We ran LAK on r2SCAN geometries on an O atom (bonded to 2 In and 2 Zn; 2.58 Å from the defect) at an O vacancy holding two H (charge 0; as two H on metals; the missing O was bonded to 2 In and 2 Zn; nearest metals In at 2.0 Å, Zn at 2.2 Å, In at 2.3 Å, Zn at 2.5 Å and Zn at 3.5 Å) in low-density amorphous InGaZnO₄ (5.53 g/cm³) (remark: such values missed their lab check; a learned potential made the glass) and found that its ¹⁷O quadrupole coupling constant (C_Q) is 1.79 MHz.

When interstitial F in α-quartz SiO2 (space group P3221) (charge -1) is calculated with DFT (r2SCAN) (remark: such values missed their lab check), the O 1s binding energy shift from the defect-free crystal in the initial-state approximation, for one atom 2.3 Å from the defect centre (lower value of 2 site types at this distance) is -1.82 eV, the initial-state chemical shift of the oxygen 1s binding energy, referenced to the perfect lattice, for the atom with the higher value of 2 distinct kinds lying 2.3 Å from the centre of the defect is -1.64 eV, the initial-state O 1s core-level binding energy shift relative to the pristine crystal for an atom 2.4 Å from the defect center is -1.58 eV, the initial-state O 1s core-level shift (CLS) in binding energy vs. pristine bulk, mean over 2 atoms 2.6 Å from the defect centre is -1.02 eV, the initial-state O 1s core-level binding energy shift relative to the pristine crystal for an atom 2.7 Å from the defect center is -0.89 eV and the initial-state O 1s core-level binding energy shift relative to the pristine crystal for an atom 2.8 Å from the defect center is -0.82 eV.